Calculated properties

When the recoil ejection of HfF4 from the surface of rearranged form of fluorinated monoclinic HfO2(-111), with F, then modified (O replaced by 2 F: 4.6 per nm²) (kick along the outward normal to the group HfF4 as a whole with ligands that it shared with its neighbours, which has 2 Hf-F and 2 F-Hf bonds to the surface and whose Hf lies 1.26 Å below the highest atom, 1.31 nm² cell at 0 K) is calculated with HSE06 on r²SCAN geometries (remark: not checked against measurements), the ΔE for removal of neutral HfF4 to infinity (all atoms frozen) is 5.45 eV.